Simulation summary

| Crystal | Symmetry | Functional | Pressure coefficient of the band gap dE_g/dP [meV/GPa] | Calculated band gap volume deformation potential [eV] | Calculated volume deformation potential of the minimum direct band gap [eV] | Volume scaling exponent of the magnetic moment | Bulk modulus B [GPa] |
|---|---|---|---|---|---|---|---|
| trigonal MnNiCa2O6 | #149 | r2SCAN+U | 11.9 | -1.38 | -1.08 | 0.21 | 116 |